Simulation summary

PtK2As2 (Cmcm, no. 63); G0W0 with spin-orbit coupling; theoretical band gap 0.94 eV
AlHTe (I212121, no. 24); r2SCAN+rVV10; theoretical least direct gap 1.12 eV
SiCO4 (I-4, no. 82); PBE0; magnetic moment 0.00 μB/atom
ZnKP (P63/mmc, no. 194); r2SCAN+rVV10; magnetic moment 0.00 μB/atom
Ti2CuSbO6 (P21/c, no. 14); r2SCAN+rVV10; formation energy -2.42 eV/atom
K2TiTaS4 (P63/mmc), double counting: fixed, bands: pbesol, kelvin: 600; PBEsol+DMFT at 600 K with a fixed double counting; magnetic ions' share of the states at the poorer edge of the gap by DMFT, taken as 0 if there is no gap or a wide band sets it 0.00 %
Ti4PtN3 (P63/mmc, no. 194); r²SCAN; volume 11.1 Å³/atom
Ni2Mn2SiAs (R3m, no. 160); r²SCAN; formation energy -0.38 eV/atom